Calculated properties

compound	system	theory	Ge-F distance at the transition state (a bond that the reaction forms) [Å]	Ge-H distance at the transition state (a bond that the reaction forms) [Å]	F-H distance at the transition state (a bond that the reaction breaks) [Å]	Ge-Ge distance at the transition state (a bond that the reaction breaks) [Å]	lower bound on the transition state's imaginary frequency [cm-1]
H-terminated Ge(110) (one H per surface Ge atom)	etch step (*Ge)(*GeH)2GeF + HF(g) → (*Ge)(*GeH)GeF2 + *GeH2 (HF breaking the Ge-Ge chain bond), 1.36 nm² cell	r2SCAN+rVV10	2.00	1.81	1.14	3.04	674